Computed values

PBEsol run on orthorhombic Ag₃PTe₄ (1 0 0) surface [Pmn2₁], 17.3 Å thick finished: surface energy = 0.24 J/m²
r2SCAN run on tetragonal GaNaO₂ (1 1 0) surface [I4̄2d], 7.3 Å thick finished: surface energy = 1.25 J/m²
PBEsol run on hexagonal Hf₂CBi (112̄0) surface [P6₃/mmc], 8.5 Å thick finished: surface energy = 1.80 J/m²
PBEsol run on Ga4N2PAs [Cm], (010) surface, 8.8 Å film finished: surface energy = 0.23 J/m²
LDA run on tetragonal La₃Si₂C₂ (1 0 0) surface [I4/mmm], 5.7 Å thick (remark: doubtful: it includes the strain energy of another functional's geometry) finished: surface energy = 1.43 J/m²
BEEF-vdW run on tetragonal In₂ScY₂ (1 0 0) surface [P4/mbm], 7.8 Å thick (remark: doubtful: it includes the strain energy of another functional's geometry) finished: surface energy = 1.29 J/m²
PBEsol run on NbAuAl [P63/mmc], (11-20) surface, 8.8 Å film finished: surface energy = 1.78 J/m²
r2SCAN run on tetragonal Ga₂NiRhSr (1 0 0) surface [I4̄m2], 6.2 Å thick finished: surface energy = 1.26 J/m²
HSE06 run on trigonal PtCs₂F₆ (112̄0) surface [P3̄m1], 6.2 Å thick finished: surface energy = 0.25 J/m²
r2SCAN run on orthorhombic CaAs₂ (0 0 1) surface [Pnma], 15.5 Å thick finished: surface energy = 0.74 J/m²
r2SCAN run on tetragonal TiZnBaSe₄ (1 0 0) surface [P4/nbm], 4.1 Å thick finished: surface energy = 0.25 J/m²
SOGGA run on hexagonal SnInSb (112̄0) surface [P6₃mc], 8.5 Å thick (remark: doubtful: it includes the strain energy of another functional's geometry) finished: surface energy = 0.51 J/m²